Computed values

Calculations on Mo3 Pt1 S1 Se4 Te3 in Pm, #6 with LDA (remark: doubtful: it includes the strain energy of another functional's geometry) yield a mixing enthalpy with respect to Pm Mo4SSe4Te3 and Pm Pt4SSe4Te3 of 17.32 meV atom⁻¹.